CF3COOH on clean Ir(111), 0.98 intact molecules per nm² / rev-vdW-DF2 / min. d(C–Ir), adsorbate C to surface Ir: 2.12 Å